- CaCu2SnSe4 (space group I-4): DFT-r2SCAN bulk modulus B$_0$ 53 GPa
- Sc7Co12Ni5 (space group P-43m): DFT-r2SCAN bulk modulus B$_0$ 145 GPa
- Ti$_9$MoN$_{10}$ (space group P4/m): DFT-r2SCAN bulk modulus B$_0$ 301 GPa
- LiAlGe$_2$N$_4$ (space group Pc): DFT-r2SCAN bulk modulus B$_0$ 163 GPa
- NiPdGe (space group P6$_3$/mmc): DFT-PBEsol bulk modulus B$_0$ 189 GPa
- W$_5$Re$_2$C$_7$ (space group Amm2): DFT-PBEsol bulk modulus B$_0$ 421 GPa
- BeRh$_2$O$_4$ (space group Fd-3m): DFT-r2SCAN bulk modulus B$_0$ 220 GPa
- gray tin (tin): r2SCAN+rVV10 bulk modulus B$_0$ 45 GPa [expt.: bulk modulus = 42.6 GPa (α (diamond cubic))]